Simulation summary

formula & system & functional & remark & result \\
\hline
gaseous NiO2 & name: nickel dioxide & ωB97M-V//ωB97X-D3(BJ) & a ground state's spin is unsure & contribution of oxygen 2p atomic orbitals to the molecular orbital holding the excess electron in the relaxed anion 90 %; contribution of nickel 3d atomic orbitals to the molecular orbital holding the excess electron in the relaxed anion 8 %; RMS radius of the excess-electron orbital in the relaxed anion 1.1 Å \\
gaseous MeNO2 & name: nitromethane & ωB97M-V//ωB97X-D3(BJ) & - & contribution of oxygen 2p atomic orbitals to the molecular orbital holding the excess electron in the relaxed anion 53 %; contribution of nitrogen 2p atomic orbitals to the molecular orbital holding the excess electron in the relaxed anion 32 %; contribution of hydrogen 1s atomic orbitals to the molecular orbital holding the excess electron in the relaxed anion 5 %; proportion of the additional electron's orbital in the relaxed negative ion not described by the free atoms' occupied shells 6 %; RMS radius of the excess-electron orbital in the relaxed anion 1.6 Å \\
gaseous HOI & name: hypoiodous acid & ωB97M-V//ωB97X-D3(BJ) & - & contribution of oxygen 2p atomic orbitals to the molecular orbital holding the excess electron in the relaxed anion 70 %; contribution of iodine 5p atomic orbitals to the molecular orbital holding the excess electron in the relaxed anion 26 %; RMS radius of the excess-electron orbital in the relaxed anion 1.7 Å \\
gaseous SeO2(OH)2 & name: dihydroxodioxoselenium & ωB97M-V//ωB97X-D3(BJ) & - & contribution of oxygen 2p atomic orbitals to the molecular orbital holding the excess electron in the relaxed anion 61 %; contribution of selenium 4s atomic orbitals to the molecular orbital holding the excess electron in the relaxed anion 16 %; contribution of selenium 4p atomic orbitals to the molecular orbital holding the excess electron in the relaxed anion 15 %; proportion of the additional electron's orbital in the relaxed negative ion not described by the free atoms' occupied shells 5 %; RMS radius of the excess-electron orbital in the relaxed anion 1.9 Å \\
gaseous RhO3 & name: rhodium trioxide & ωB97M-V//ωB97X-D3(BJ) & - & contribution of oxygen 2p atomic orbitals to the molecular orbital holding the excess electron in the relaxed anion 71 %; contribution of rhodium 4d atomic orbitals to the molecular orbital holding the excess electron in the relaxed anion 28 %; RMS radius of the excess-electron orbital in the relaxed anion 1.3 Å \\
gaseous SO3 & name: sulfur trioxide & ωB97M-V//ωB97X-D3(BJ) & - & contribution of oxygen 2p atomic orbitals to the molecular orbital holding the excess electron in the relaxed anion 54 %; contribution of sulfur 3p atomic orbitals to the molecular orbital holding the excess electron in the relaxed anion 19 %; contribution of sulfur 3s atomic orbitals to the molecular orbital holding the excess electron in the relaxed anion 16 %; proportion of the additional electron's orbital in the relaxed negative ion not described by the free atoms' occupied shells 11 %; RMS radius of the excess-electron orbital in the relaxed anion 1.6 Å \\
gaseous OAc & name: the neutral radical of the acetato ligand & ωB97M-V//ωB97X-D3(BJ) & - & contribution of oxygen 2p atomic orbitals to the molecular orbital holding the excess electron in the relaxed anion 87 %; contribution of carbon 2p atomic orbitals to the molecular orbital holding the excess electron in the relaxed anion 8 %; RMS radius of the excess-electron orbital in the relaxed anion 1.3 Å \\
gaseous AsO2(OH) & name: hydroxodioxoarsenic & ωB97M-V//ωB97X-D3(BJ) & - & contribution of oxygen 2p atomic orbitals to the molecular orbital holding the excess electron in the relaxed anion 55 %; contribution of arsenic 4p atomic orbitals to the molecular orbital holding the excess electron in the relaxed anion 18 %; contribution of arsenic 4s atomic orbitals to the molecular orbital holding the excess electron in the relaxed anion 18 %; proportion of the additional electron's orbital in the relaxed negative ion not described by the free atoms' occupied shells 7 %; RMS radius of the excess-electron orbital in the relaxed anion 1.8 Å \\
gaseous Pb(OH)4 & name: tetrahydroxolead & ωB97M-V//ωB97X-D3(BJ) & - & contribution of oxygen 2p atomic orbitals to the molecular orbital holding the excess electron in the relaxed anion 50 %; contribution of lead 6s atomic orbitals to the molecular orbital holding the excess electron in the relaxed anion 30 %; contribution of lead 6p atomic orbitals to the molecular orbital holding the excess electron in the relaxed anion 12 %; RMS radius of the excess-electron orbital in the relaxed anion 2.1 Å \\
gaseous BOCl2 & name: dichlorooxoboron & ωB97M-V//ωB97X-D3(BJ) & - & contribution of oxygen 2p atomic orbitals to the molecular orbital holding the excess electron in the relaxed anion 73 %; contribution of chlorine 3p atomic orbitals to the molecular orbital holding the excess electron in the relaxed anion 24 %; RMS radius of the excess-electron orbital in the relaxed anion 1.6 Å \\
gaseous OsO4 & name: osmium tetroxide & ωB97M-V//ωB97X-D3(BJ) & - & contribution of oxygen 2p atomic orbitals to the molecular orbital holding the excess electron in the relaxed anion 55 %; contribution of osmium 5d atomic orbitals to the molecular orbital holding the excess electron in the relaxed anion 41 %; RMS radius of the excess-electron orbital in the relaxed anion 1.6 Å \\
gaseous OsO3F2 & name: difluorotrioxoosmium & ωB97M-V//ωB97X-D3(BJ) & - & contribution of oxygen 2p atomic orbitals to the molecular orbital holding the excess electron in the relaxed anion 48 %; contribution of osmium 5d atomic orbitals to the molecular orbital holding the excess electron in the relaxed anion 44 %; contribution of fluorine 2p atomic orbitals to the molecular orbital holding the excess electron in the relaxed anion 6 %; RMS radius of the excess-electron orbital in the relaxed anion 1.5 Å \\
gaseous GeOCl2 & name: dichlorooxogermanium & ωB97M-V//ωB97X-D3(BJ) & - & contribution of oxygen 2p atomic orbitals to the molecular orbital holding the excess electron in the relaxed anion 26 %; contribution of chlorine 3p atomic orbitals to the molecular orbital holding the excess electron in the relaxed anion 25 %; contribution of germanium 4s atomic orbitals to the molecular orbital holding the excess electron in the relaxed anion 25 %; contribution of germanium 4p atomic orbitals to the molecular orbital holding the excess electron in the relaxed anion 18 %; proportion of the additional electron's orbital in the relaxed negative ion not described by the free atoms' occupied shells 5 %; RMS radius of the excess-electron orbital in the relaxed anion 2.0 Å \\
gaseous InO & name: indium monoxide & ωB97M-V//ωB97X-D3(BJ) & - & contribution of oxygen 2p atomic orbitals to the molecular orbital holding the excess electron in the relaxed anion 62 %; contribution of indium 5s atomic orbitals to the molecular orbital holding the excess electron in the relaxed anion 16 %; contribution of indium 5p atomic orbitals to the molecular orbital holding the excess electron in the relaxed anion 13 %; proportion of the additional electron's orbital in the relaxed negative ion not described by the free atoms' occupied shells 8 %; RMS radius of the excess-electron orbital in the relaxed anion 2.0 Å \\
gaseous CF3OO & name: trifluoromethylperoxyl radical & ωB97M-V//ωB97X-D3(BJ) & - & contribution of oxygen 2p atomic orbitals to the molecular orbital holding the excess electron in the relaxed anion 97 %; RMS radius of the excess-electron orbital in the relaxed anion 1.1 Å \\
gaseous InOBr & name: bromooxoindium & ωB97M-V//ωB97X-D3(BJ) & - & contribution of oxygen 2p atomic orbitals to the molecular orbital holding the excess electron in the relaxed anion 79 %; contribution of indium 5s atomic orbitals to the molecular orbital holding the excess electron in the relaxed anion 10 %; contribution of bromine 4p atomic orbitals to the molecular orbital holding the excess electron in the relaxed anion 4 %; RMS radius of the excess-electron orbital in the relaxed anion 1.7 Å \\
gaseous SeOF3 & name: trifluorooxoselenium & ωB97M-V//ωB97X-D3(BJ) & - & contribution of oxygen 2p atomic orbitals to the molecular orbital holding the excess electron in the relaxed anion 37 %; contribution of fluorine 2p atomic orbitals to the molecular orbital holding the excess electron in the relaxed anion 37 %; contribution of selenium 4s atomic orbitals to the molecular orbital holding the excess electron in the relaxed anion 12 %; contribution of selenium 4p atomic orbitals to the molecular orbital holding the excess electron in the relaxed anion 10 %; RMS radius of the excess-electron orbital in the relaxed anion 1.8 Å \\
gaseous IrO2I & name: iododioxoiridium & ωB97M-V//ωB97X-D3(BJ) & - & contribution of oxygen 2p atomic orbitals to the molecular orbital holding the excess electron in the relaxed anion 50 %; contribution of iridium 5d atomic orbitals to the molecular orbital holding the excess electron in the relaxed anion 48 %; RMS radius of the excess-electron orbital in the relaxed anion 1.4 Å \\
gaseous Sn(OMe)3 & name: trimethoxotin & ωB97M-V//ωB97X-D3(BJ) & - & contribution of oxygen 2p atomic orbitals to the molecular orbital holding the excess electron in the relaxed anion 31 %; contribution of tin 5p atomic orbitals to the molecular orbital holding the excess electron in the relaxed anion 29 %; contribution of tin 5s atomic orbitals to the molecular orbital holding the excess electron in the relaxed anion 29 %; contribution of hydrogen 1s atomic orbitals to the molecular orbital holding the excess electron in the relaxed anion 5 %; contribution of carbon 2p atomic orbitals to the molecular orbital holding the excess electron in the relaxed anion 4 %; RMS radius of the excess-electron orbital in the relaxed anion 2.1 Å \\
gaseous PO2H & name: hydridodioxophosphorus & ωB97M-V//ωB97X-D3(BJ) & - & contribution of oxygen 2p atomic orbitals to the molecular orbital holding the excess electron in the relaxed anion 37 %; contribution of phosphorus 3p atomic orbitals to the molecular orbital holding the excess electron in the relaxed anion 30 %; contribution of phosphorus 3s atomic orbitals to the molecular orbital holding the excess electron in the relaxed anion 14 %; contribution of hydrogen 1s atomic orbitals to the molecular orbital holding the excess electron in the relaxed anion 9 %; proportion of the additional electron's orbital in the relaxed negative ion not described by the free atoms' occupied shells 9 %; RMS radius of the excess-electron orbital in the relaxed anion 1.7 Å \\
gaseous InO2 & name: indium dioxide & ωB97M-V//ωB97X-D3(BJ) & - & contribution of oxygen 2p atomic orbitals to the molecular orbital holding the excess electron in the relaxed anion 93 %; contribution of indium 5p atomic orbitals to the molecular orbital holding the excess electron in the relaxed anion 4 %; RMS radius of the excess-electron orbital in the relaxed anion 1.4 Å \\
gaseous CH3OO & name: methylperoxyl radical & ωB97M-V//ωB97X-D3(BJ) & - & contribution of oxygen 2p atomic orbitals to the molecular orbital holding the excess electron in the relaxed anion 94 %; RMS radius of the excess-electron orbital in the relaxed anion 1.2 Å \\
gaseous OEt & name: ethoxyl radical & ωB97M-V//ωB97X-D3(BJ) & - & contribution of oxygen 2p atomic orbitals to the molecular orbital holding the excess electron in the relaxed anion 80 %; contribution of hydrogen 1s atomic orbitals to the molecular orbital holding the excess electron in the relaxed anion 17 %; RMS radius of the excess-electron orbital in the relaxed anion 1.3 Å \\
gaseous PbOCl & name: chlorooxolead & ωB97M-V//ωB97X-D3(BJ) & - & contribution of oxygen 2p atomic orbitals to the molecular orbital holding the excess electron in the relaxed anion 82 %; contribution of chlorine 3p atomic orbitals to the molecular orbital holding the excess electron in the relaxed anion 7 %; contribution of lead 6p atomic orbitals to the molecular orbital holding the excess electron in the relaxed anion 5 %; RMS radius of the excess-electron orbital in the relaxed anion 1.5 Å \\
gaseous PtO & name: platinum monoxide & ωB97M-V//ωB97X-D3(BJ) & - & contribution of oxygen 2p atomic orbitals to the molecular orbital holding the excess electron in the relaxed anion 48 %; contribution of platinum 5d atomic orbitals to the molecular orbital holding the excess electron in the relaxed anion 46 %; proportion of the additional electron's orbital in the relaxed negative ion not described by the free atoms' occupied shells 6 %; RMS radius of the excess-electron orbital in the relaxed anion 1.5 Å \\
gaseous Si(O)Me & name: methyloxosilicon & ωB97M-V//ωB97X-D3(BJ) & - & contribution of oxygen 2p atomic orbitals to the molecular orbital holding the excess electron in the relaxed anion 27 %; contribution of silicon 3p atomic orbitals to the molecular orbital holding the excess electron in the relaxed anion 24 %; contribution of silicon 3s atomic orbitals to the molecular orbital holding the excess electron in the relaxed anion 22 %; contribution of carbon 2p atomic orbitals to the molecular orbital holding the excess electron in the relaxed anion 12 %; proportion of the additional electron's orbital in the relaxed negative ion not described by the free atoms' occupied shells 8 %; RMS radius of the excess-electron orbital in the relaxed anion 1.9 Å \\
gaseous PbOF & name: fluorooxolead & ωB97M-V//ωB97X-D3(BJ) & - & contribution of oxygen 2p atomic orbitals to the molecular orbital holding the excess electron in the relaxed anion 85 %; contribution of lead 6p atomic orbitals to the molecular orbital holding the excess electron in the relaxed anion 6 %; RMS radius of the excess-electron orbital in the relaxed anion 1.4 Å \\